[r²SCAN+U] MnAsO₄ (space group P2₁/c, No. 14) (remark: without scattering by spins): r2SCAN+U phonon thermal conductivity in the a direction at 300 K from Boltzmann transport theory = 3.62 W m⁻¹ K⁻¹, κ_lat,b (300 K, BTE, r²SCAN+U) = 3.72 W m⁻¹ K⁻¹, lattice thermal conductivity along the c axis at 300 K (BTE, r2SCAN+U) = 3.95 W m⁻¹ K⁻¹, lattice thermal conductivity along the most conductive direction at 300 K (BTE, r2SCAN+U) = 4.23 W m⁻¹ K⁻¹, average lattice thermal conductivity of the isotopically pure crystal at 300 K (BTE, r2SCAN+U) = 3.43 W m⁻¹ K⁻¹
[r²SCAN+U] BaBi₃Fe₃TiO₁₂ (space group R3, No. 146) (remark: without scattering by spins): r2SCAN+U phonon thermal conductivity in the a direction at 300 K from Boltzmann transport theory = 1.84 W m⁻¹ K⁻¹, κ_lat,b (300 K, BTE, r²SCAN+U) = 1.84 W m⁻¹ K⁻¹, lattice thermal conductivity along the c axis at 300 K (BTE, r2SCAN+U) = 2.03 W m⁻¹ K⁻¹, lattice thermal conductivity along the most conductive direction at 300 K (BTE, r2SCAN+U) = 2.03 W m⁻¹ K⁻¹, average lattice thermal conductivity of the isotopically pure crystal at 300 K (BTE, r2SCAN+U) = 1.91 W m⁻¹ K⁻¹
[r²SCAN+U] Cr₆O₁₁ (space group P1̄, No. 2) (remark: without scattering by electrons or spins): r2SCAN+U phonon thermal conductivity in the a direction at 300 K from Boltzmann transport theory = 20.50 W m⁻¹ K⁻¹, κ_lat,b (300 K, BTE, r²SCAN+U) = 19.25 W m⁻¹ K⁻¹, lattice thermal conductivity along the c axis at 300 K (BTE, r2SCAN+U) = 19.04 W m⁻¹ K⁻¹, lattice thermal conductivity along the most conductive direction at 300 K (BTE, r2SCAN+U) = 24.45 W m⁻¹ K⁻¹, average lattice thermal conductivity of the isotopically pure crystal at 300 K (BTE, r2SCAN+U) = 20.50 W m⁻¹ K⁻¹
[r²SCAN+U] Lu₂MnTiO₆ (space group P2₁/c, No. 14) (remark: without scattering by spins): r2SCAN+U phonon thermal conductivity in the a direction at 300 K from Boltzmann transport theory = 2.49 W m⁻¹ K⁻¹, κ_lat,b (300 K, BTE, r²SCAN+U) = 2.07 W m⁻¹ K⁻¹, lattice thermal conductivity along the c axis at 300 K (BTE, r2SCAN+U) = 2.25 W m⁻¹ K⁻¹, lattice thermal conductivity along the most conductive direction at 300 K (BTE, r2SCAN+U) = 2.49 W m⁻¹ K⁻¹, average lattice thermal conductivity of the isotopically pure crystal at 300 K (BTE, r2SCAN+U) = 2.22 W m⁻¹ K⁻¹
[r²SCAN+U] KMn3O6 (space group C2/c) (remark: without scattering by spins): r2SCAN+U phonon thermal conductivity in the a direction at 300 K from Boltzmann transport theory = 2.00 W m⁻¹ K⁻¹, κ_lat,b (300 K, BTE, r²SCAN+U) = 15.12 W m⁻¹ K⁻¹, lattice thermal conductivity along the c axis at 300 K (BTE, r2SCAN+U) = 5.03 W m⁻¹ K⁻¹, lattice thermal conductivity along the most conductive direction at 300 K (BTE, r2SCAN+U) = 15.12 W m⁻¹ K⁻¹, average lattice thermal conductivity of the isotopically pure crystal at 300 K (BTE, r2SCAN+U) = 7.15 W m⁻¹ K⁻¹